Computed values

1. Al1 N1, Y–Zr complex (Y_Al–Zr_Al), charge -1, spin 1, about Cs symmetry, nucleus: Al with 4 N at 1.86 to 1.94 Å, 3.31 Å from the atom with the most spin: r2SCAN on HSE06 geometries (remark: sensitive to the k-mesh; the isotropic part lacks core polarization) isotropic ²⁷Al HFCC 5.19 MHz, ²⁷Al dipolar hyperfine coupling b (A∥ = a_iso + 2b) 0.34 MHz